DFT results

rev-vdW-DF2 predicts that HI3 (P2_1/m, No. 11) has an average distance from the I site to its first coordination shell of 2.382 angstrom.